Fe2Al3 (P-3m1) by OFR2 => volume 14.2 Å³ per atom
TiCu₂ intermetallic (Cmcm) by r²SCAN => volume 13.1 Å³ per atom
K₂YBiS₄ (potassium yttrium bismuth sulfide) (P2/m), ε_[100] = +1.5%, uniaxial by GGA-PBEsol => volume 26.0 Å³ per atom
Si₂Ge₃C (Imm2) by LAK => volume 18.6 Å³ per atom
Ta₂V₄CN₂ (C2) by r²SCAN => volume 11.5 Å³ per atom
FrScS2 (P63/mmc) by HSE06 => volume 26.6 Å³ per atom
iridium monoboride (P6̄m2) by GGA-PBEsol => volume 10.6 Å³ per atom
BaCuSn3 (I4mm), +1% biaxial strain in the (100) plane by optB88-vdW => volume 28.1 Å³ per atom
HfTi₄Mn intermetallic (C2/m), -3.6% equibiaxial strain in (001) by MACE-MPA-0 (machine-learned potential) => volume 16.1 Å³ per atom
Ti3PbB (Pm-3m) by optB88-vdW => volume 16.4 Å³ per atom
B2NP (P-4m2), -1% biaxial strain in the (001) plane by GGA-PBEsol => volume 8.5 Å³ per atom
ZrNbIn intermetallic (I4mm) by GGA-PBEsol => volume 20.1 Å³ per atom
Ba₂Sr₂AsBiO (Imm2) by HISS => volume 32.6 Å³ per atom
Ba2HfSe4 (I4/mmm) by GGA-PBEsol => volume 30.1 Å³ per atom
Ge₂Si (I4₁/amd), +1% equibiaxial strain in (110) by LDA => volume 21.6 Å³ per atom
Ti3Pb (P63/mmc) by r²SCAN => volume 18.4 Å³ per atom